DFT results

Ca3Mg5S8 [R-3m] by r2SCAN meta-GGA => ρ_calc 2.65 g cm⁻³, E_compound − E_competing phases 36 meV per atom, atomisation energy per atom 4.33 eV atom⁻¹
monoclinic Ti3VO6 [Cc] by r2SCAN meta-GGA => ρ_calc 4.61 g cm⁻³, E_compound − E_competing phases 39 meV per atom, atomisation energy per atom 6.62 eV atom⁻¹
TiNb12Se25 [R3m] by r²SCAN+rVV10 => ρ_calc 6.23 g cm⁻³, E_compound − E_competing phases 10 meV per atom, atomisation energy per atom 5.08 eV atom⁻¹, DOS(EF) 0.22 per eV per atom
monoclinic Na2SnS3 [C2/m] by r2SCAN meta-GGA => ρ_calc 3.42 g cm⁻³, atomisation energy per atom 3.40 eV atom⁻¹; vs experiment: Na2SnS3 (α (low-temperature), monoclinic, C2/c): density 3.43 g/cm³ (calculated from X-ray cell)
orthorhombic PrOsSi [Pnma] by r2SCAN meta-GGA => ρ_calc 10.35 g cm⁻³, E_compound − E_competing phases 124 meV per atom, DOS(EF) 0.73 per eV per atom
tetragonal PbCu2O4 [I41/a] by r²SCAN+U+rVV10 => ρ_calc 8.77 g cm⁻³, E_compound − E_competing phases -5 meV per atom
tetragonal Ca2Sc3RuSn2 [P4/mmm] by r2SCAN meta-GGA => ρ_calc 4.50 g cm⁻³, E_compound − E_competing phases 7 meV per atom, atomisation energy per atom 4.33 eV atom⁻¹, DOS(EF) 0.17 per eV per atom
rhombohedral Ca2Zn2As2S [R-3m] by r²SCAN+rVV10 => ρ_calc 4.39 g cm⁻³, E_compound − E_competing phases 5 meV per atom, atomisation energy per atom 3.71 eV atom⁻¹
orthorhombic TlTaF8 [Cmmm] by r²SCAN+rVV10 => ρ_calc 6.43 g cm⁻³, E_compound − E_competing phases 35 meV per atom, atomisation energy per atom 4.66 eV atom⁻¹
antiperovskite Mn3SnN [Pm-3m] by r2SCAN meta-GGA => ρ_calc 7.21 g cm⁻³, E_compound − E_competing phases -8 meV per atom, atomisation energy per atom 3.87 eV atom⁻¹, DOS(EF) 0.32 per eV per atom
La5RhTe4 [P-42m] by r²SCAN+rVV10 => ρ_calc 6.67 g cm⁻³, E_compound − E_competing phases 40 meV per atom, atomisation energy per atom 5.29 eV atom⁻¹, DOS(EF) 0.60 per eV per atom
monoclinic CsGa4O(OH)3F8 [Cm] by r2SCAN meta-GGA => ρ_calc 3.95 g cm⁻³, E_compound − E_competing phases 43 meV per atom, atomisation energy per atom 4.20 eV atom⁻¹
Hf4Ir7Ge6 [Im-3m] by r2SCAN meta-GGA => ρ_calc 15.31 g cm⁻³, E_compound − E_competing phases -33 meV per atom, atomisation energy per atom 6.60 eV atom⁻¹, DOS(EF) 0.19 per eV per atom
orthorhombic Ho2Ni2Al [Immm] by r2SCAN meta-GGA => ρ_calc 8.67 g cm⁻³, E_compound − E_competing phases -10 meV per atom, DOS(EF) 0.55 per eV per atom
cubic LiAgSe [F-43m] by r2SCAN meta-GGA => ρ_calc 5.33 g cm⁻³, E_compound − E_competing phases 26 meV per atom, atomisation energy per atom 3.08 eV atom⁻¹
monoclinic Li8Th3ZrTe12 [C2] by r2SCAN meta-GGA => ρ_calc 5.64 g cm⁻³, E_compound − E_competing phases 8 meV per atom, atomisation energy per atom 3.90 eV atom⁻¹
rhombohedral MoTeO6 [R-3] by r2SCAN meta-GGA => ρ_calc 5.49 g cm⁻³, E_compound − E_competing phases 56 meV per atom, atomisation energy per atom 4.56 eV atom⁻¹
orthorhombic K2MoO(O2)F4 [Cmc21] by r²SCAN+rVV10 => ρ_calc 3.30 g cm⁻³, E_compound − E_competing phases 78 meV per atom, atomisation energy per atom 4.46 eV atom⁻¹
tetragonal W7Mn2Pt3 [P4/mmm] by r2SCAN meta-GGA => ρ_calc 17.67 g cm⁻³, E_compound − E_competing phases 153 meV per atom, atomisation energy per atom 6.75 eV atom⁻¹, DOS(EF) 0.52 per eV per atom
Ba3Ta2O7 [I4/mmm] by r2SCAN meta-GGA => ρ_calc 8.15 g cm⁻³, atomisation energy per atom 6.58 eV atom⁻¹, DOS(EF) 0.23 per eV per atom
tetragonal Hg3Bi [P4/mmm] by r2SCAN meta-GGA => ρ_calc 11.30 g cm⁻³, atomisation energy per atom 0.89 eV atom⁻¹, DOS(EF) 0.291 per eV per atom
CdAl31As31Po [R3m] by r²SCANh => ρ_calc 3.90 g cm⁻³, E_compound − E_competing phases 26 meV per atom
hexagonal WRu3 [P63/mmc] by r2SCAN meta-GGA => ρ_calc 14.39 g cm⁻³, E_compound − E_competing phases -3 meV per atom, atomisation energy per atom 6.76 eV atom⁻¹, DOS(EF) 1.00 per eV per atom
tetragonal Ba4Sc2Hf2O11 [I4/mmm] by r2SCAN meta-GGA => ρ_calc 6.71 g cm⁻³, E_compound − E_competing phases 28 meV per atom, atomisation energy per atom 6.70 eV atom⁻¹
tetragonal LaCuAl3 [I4mm] by r2SCAN meta-GGA => ρ_calc 4.80 g cm⁻³, E_compound − E_competing phases -31 meV per atom, atomisation energy per atom 4.23 eV atom⁻¹, DOS(EF) 0.27 per eV per atom
CuNbF8 [P-1] by r²SCAN+rVV10 => ρ_calc 4.00 g cm⁻³, E_compound − E_competing phases 142 meV per atom, atomisation energy per atom 4.35 eV atom⁻¹
trigonal KTiIO6 [P312] by r²SCAN+rVV10 => ρ_calc 3.83 g cm⁻³, E_compound − E_competing phases 17 meV per atom, atomisation energy per atom 4.41 eV atom⁻¹
PbWO4 [P213] by r2SCAN meta-GGA => ρ_calc 7.49 g cm⁻³, E_compound − E_competing phases 33 meV per atom, atomisation energy per atom 5.74 eV atom⁻¹; vs experiment: PbWO4 (tetragonal, I41/a): density 8.23 g/cm³
rhombohedral Cd6AuScZrTi7O24 [R3] by r2SCAN meta-GGA => ρ_calc 6.01 g cm⁻³, atomisation energy per atom 5.63 eV atom⁻¹
Mo3Be2 [P4/mbm] by r2SCAN meta-GGA => ρ_calc 8.19 g cm⁻³, E_compound − E_competing phases 16 meV per atom, atomisation energy per atom 5.07 eV atom⁻¹, DOS(EF) 0.36 per eV per atom
orthorhombic LiNb8O10 [Pmm2] by r2SCAN meta-GGA => ρ_calc 6.74 g cm⁻³, E_compound − E_competing phases 58 meV per atom, atomisation energy per atom 6.63 eV atom⁻¹, DOS(EF) 0.23 per eV per atom
rhombohedral cesium hexafluorotantalate(V) [R-3m] by r2SCAN meta-GGA => ρ_calc 4.62 g cm⁻³, E_compound − E_competing phases 29 meV per atom, atomisation energy per atom 5.25 eV atom⁻¹